At the dielectric-dependent r²SCAN hybrid on r²SCAN geometries level, Ge-site Zn impurity at the 90-degree Shockley partial dislocation in Ge (space group Fd-3m) (Burgers vector 1/6⟨112⟩, line along ⟨110⟩, glide plane (111), core structure: glide set, with the double-period reconstruction, one defect per 16.1 Å of line) (remark: the same calculation in r2SCAN missed its lab check in Si; an electronic state is unsure) shows a binding energy to the dislocation (positive if they attract, charge -2) of 0.52 eV.

According to HSE06 on r²SCAN geometries, Si-site Mg impurity at the 30-degree Shockley partial dislocation in Si (space group Fd-3m) (Burgers vector 1/6⟨112⟩, line along ⟨110⟩, glide plane (111), core structure: glide set, with its core atoms paired along the line, one defect per 15.4 Å of line) (remark: the same calculation in r2SCAN missed its lab check) has a binding energy to the dislocation (positive if they attract, Fermi level 0.16 eV above the valence band) of 1.08 eV and a binding energy to the dislocation (positive if they attract, Fermi level 1.11 eV above the valence band) of 0.77 eV.

According to r2SCAN, Ni_Si at the Si core of the basal-plane 90° Shockley partial dislocation in SiC (space group P6₃mc) (4H polytype, Burgers vector 1/3⟨1-100⟩, line along ⟨11-20⟩, glide plane (0001), core structure: glide set, with the double-period reconstruction, one defect per 12.3 Å of line) (remark: this method missed its lab check in Si) has a binding energy to the dislocation (positive if they attract, Fermi level 0.48 eV above the valence band) of 2.74 eV and a binding energy to the dislocation (positive if they attract, Fermi level 2.4 eV above the valence band) of 1.67 eV.

At the HSE06 on r²SCAN geometries level, interstitial H at the core of the 30° Shockley partial dislocation with As core atoms in GaAs (space group F-43m) (Burgers vector 1/6⟨112⟩, line along ⟨110⟩, glide plane (111), core structure: glide set, with its core atoms paired along the line, one defect per 16.0 Å of line) (remark: the same calculation in r2SCAN missed its lab check in Si; includes the potential of a charged line, which depends on the cell) shows a binding energy to the dislocation (positive if they attract, Fermi level 0.12 eV above the valence band) of 0.24 eV and a binding energy to the dislocation (positive if they attract, Fermi level 0.93 eV above the valence band) of 1.81 eV.

According to PBEsol, H interstitial at the 1/2⟨110⟩ edge dislocation in Al (space group Fm-3m) (slip vector 1/2⟨110⟩ on (111), line sense along ⟨112⟩, one defect per 9.8 Å of dislocation length) (remark: the same calculation in r2SCAN missed its lab check; may be wrong, to judge by measurements) has a binding energy to the dislocation (positive if they attract) of 0.18 eV.

According to r2SCAN, hydrogen interstitial at an a-type edge dislocation threading along [0001] in GaN (space group P6₃mc) (Burgers vector 1/3⟨11-20⟩, line along [0001], glide plane (1-100), core structure: 5/7 ring, one defect per 10.4 Å of line) (remark: this method missed its lab check in Si) has a binding energy to the dislocation (positive if they attract, Fermi level 1.14 eV above the valence band) of 2.61 eV and a binding energy to the dislocation (positive if they attract, Fermi level 1.99 eV above the valence band) of 3.88 eV.

According to PBEsol, Ru-site Mg at an ⟨a⟩ edge dislocation of the prismatic slip system in Ru (space group P6₃/mmc) (b = 1/3⟨11-20⟩, line direction [0001], slip plane (1-100), one defect per 8.5 Å of dislocation line) (remark: the same calculation in r2SCAN missed its lab check in other metals) has a binding energy to the dislocation (positive if they attract) of 1.89 eV.

At the PBEsol level, Ru solute substituting for W at the 71° mixed dislocation with Burgers vector 1/2⟨111⟩ in W (space group Im-3m) (slip vector 1/2⟨111⟩ on (110), line sense along ⟨111⟩, one defect per 8.2 Å of dislocation length) (remark: the same calculation in r2SCAN missed its lab check) shows a binding energy to the dislocation (positive if they attract) of 1.10 eV.

According to r²SCAN on PBEsol geometries, Pd_Rh at the 1/2⟨110⟩ edge dislocation in Rh (space group Fm-3m) (slip vector 1/2⟨110⟩ on (111), line sense along ⟨112⟩, one defect per 9.3 Å of dislocation length) (remark: this method missed its lab check in other metals) has a binding energy to the dislocation (positive if they attract) of 0.25 eV.

According to r²SCAN on RPBE geometries, Os_Ni at the 1/2⟨110⟩ edge dislocation in Ni (space group Fm-3m) (slip vector 1/2⟨110⟩ on (111), line sense along ⟨112⟩, one defect per 8.7 Å of dislocation length) (remark: this method missed its lab check) has a binding energy to the dislocation (positive if they attract) of 0.20 eV.

At the PBEsol level, Cl interstitial at the 1/2⟨111⟩ screw dislocation in Mo (space group Im-3m) (slip vector 1/2⟨111⟩, line sense along ⟨111⟩, one defect per 8.1 Å of dislocation length) (remark: the same calculation in r2SCAN missed its lab check in other metals) shows a binding energy to the dislocation (positive if they attract) of 3.48 eV.

According to r2SCAN, silicon on the aluminum sublattice at a threading screw dislocation with b = [0001] in AlN (space group P6₃mc) (b = [0001], u = [0001], lowest-energy core of those found, linear defect density 1/(10.0 Å)) (remark: this method missed its lab check in Si) has a binding energy to the dislocation (positive if they attract, charge +1) of 0.73 eV.

At the RPBE level, the Co vacancy at the prismatic ⟨a⟩ edge dislocation in Co (space group P6₃/mmc) (b = 1/3⟨11-20⟩, line direction [0001], slip plane (1-100), one defect per 8.2 Å of dislocation line) (remark: the same calculation in r2SCAN missed its lab check in other metals) shows a binding energy to the dislocation (positive if they attract) of 1.02 eV.

At the r2SCAN level, an In vacancy in the core of a perfect screw dislocation in InP (space group F-43m) (Burgers vector 1/2⟨110⟩, line along ⟨110⟩, core structure: glide set, reconstructed with a double period, one defect per 16.7 Å of line) (remark: this method missed its lab check in Si; a neighbour fills the vacancy at the core or in the bulk) shows a binding energy to the dislocation (positive if they attract, Fermi level 0.25 eV above the valence band) of 1.55 eV and a binding energy to the dislocation (positive if they attract, Fermi level 0.93 eV above the valence band) of 1.60 eV.

According to r²SCAN on PBEsol geometries, Ru on Cu's site at the 1/2⟨110⟩ edge dislocation in Cu (space group Fm-3m) (Burgers vector 1/2⟨110⟩, line along ⟨112⟩, glide plane (111), one defect per 8.7 Å of line) (remark: this method missed its lab check) has a binding energy to the dislocation (positive if they attract) of 0.07 eV.

According to RPBE on PBEsol geometries, Os on Ir's site at the 1/2⟨110⟩ edge dislocation in Ir (space group Fm-3m) (Burgers vector 1/2⟨110⟩, line along ⟨112⟩, glide plane (111), one defect per 9.4 Å of line) (remark: the same calculation in r2SCAN missed its lab check in other metals) has a binding energy to the dislocation (positive if they attract) of 0.03 eV.